{"formula": "Al2AuPt", "sg": "Fm-3m, #225", "xc": "DFT-HSE06", "calculated E_gap [eV]": 0.00}
{"formula": "AgInO8Te2", "sg": "C2/m, #12", "xc": "DFT-HSE06", "calculated E_gap [eV]": 1.95}
{"formula": "Cd3SSe2TeZn", "sg": "Cm, #8", "xc": "vdW-DF-cx", "calculated E_gap [eV]": 0.34}
{"formula": "Ca2O6TiZr", "sg": "C2/m, #12", "case": "at the lattice parameters of Sr2ZrTiO6", "xc": "r2SCAN0", "calculated E_gap [eV]": 5.26}
{"formula": "CoCuNiSn2", "sg": "P3m1, #156", "case": "(11-20)-plane biaxial strain: -1%", "xc": "HISS", "calculated E_gap [eV]": 0.00}
{"formula": "Ga2Ge2In2Se5Te", "sg": "Amm2, #38", "xc": "DFT-r2SCAN", "calculated E_gap [eV]": 0.00}
{"formula": "Pd2Pt", "sg": "Cmcm, #63", "case": "at the lattice parameters of PtNi2", "xc": "HSE03", "calculated E_gap [eV]": 0.00}
{"formula": "Al2GaInN4", "sg": "R-3m, #166", "case": "(0001)-plane biaxial strain: +2%", "xc": "revTPSS", "calculated E_gap [eV]": 1.98}
{"formula": "CaCs2F2H2", "sg": "I4/mmm, #139", "case": "under 1 GPa pressure", "xc": "BEEF-vdW", "calculated E_gap [eV]": 3.71}
{"formula": "Au2BaO4", "sg": "I41/a, #88", "case": "uniaxially strained by -1.2% along [001]", "xc": "BEEF-vdW", "calculated E_gap [eV]": 1.47}
{"formula": "Au3Pt", "sg": "C2/m, #12", "xc": "DFT (LDA)", "calculated E_gap [eV]": 0.00}
{"formula": "Ba2CdF2Te2", "sg": "P-4m2, #115", "xc": "PBE0", "calculated E_gap [eV]": 3.25}